The 119Sn Mössbauer spectrum of C₃Hf₂Sn₃Zr₄ in C2/c, #15 was studied in DFT (r2SCAN), where its ⟨δ⟩ relative to CaSnO₃ or SnO₂ equals 2.05 mm/s.

Within DFT (r2SCAN), the 119Sn Mössbauer spectrum of AlBa₂Sn₃ in Cm, #8 is found to have a ⟨δ⟩ relative to CaSnO₃ or SnO₂ of 2.05 mm/s.

The 119Sn Mössbauer spectrum of Sr2ZnSn2 in C2/m was studied in DFT (r2SCAN), where its ⟨δ⟩ relative to CaSnO₃ or SnO₂ equals 1.94 mm/s.

The 119Sn Mössbauer spectrum of EuZn2Sn2 in P4/nmm was studied in DFT (r2SCAN), where its ⟨δ⟩ relative to CaSnO₃ or SnO₂ equals 1.98 mm/s.

Within r2SCAN+rVV10, the 119Sn Mössbauer spectrum of Sn3O2F2 in Pnma is found to have a ⟨δ⟩ relative to CaSnO₃ or SnO₂ of 3.11 mm/s.